Computed values

r2SCAN predicts that Fe4CoSiB2 (I4/mcm) has a rigidity modulus of 110 GPa and a modulus of elasticity in tension of 280 GPa. r2SCAN gives ScCo4Be8 (I4/mmm) a rigidity modulus of 114 GPa and a modulus of elasticity in tension of 269 GPa. r2SCAN predicts that orthorhombic Ba2Sr3(BO3)3Cl (C222_1) has a rigidity modulus of 29 GPa and a modulus of elasticity in tension of 78 GPa. r2SCAN gives trigonal FeCoGa (P-3m1) a rigidity modulus of 48 GPa and a modulus of elasticity in tension of 131 GPa.